Simulation summary

HISS predicts that Au on Si's site next to interstitial Mn in diamond cubic Si in Fd-3m (net spin 3 μB at charge +1 and 4 μB at charge 0) (remark: may be a broken-symmetry spin state; such values missed their lab check) has an E_rel (q = +1, from the q = 0 geometry) of 0.11 eV, a dimensionless Huang–Rhys coupling constant S for the defect relaxing in charge state +1 from its charge 0 geometry of 5.6, an effective phonon energy ħΩ in charge state +1, along the +1/0 configuration coordinate of 20 meV, an E_rel (q = 0, from the q = +1 geometry) of 0.11 eV, a dimensionless Huang–Rhys coupling constant S for the defect relaxing in charge state 0 from its charge +1 geometry of 5.5 and an effective phonon energy ħΩ in charge state 0, along the +1/0 configuration coordinate of 20 meV.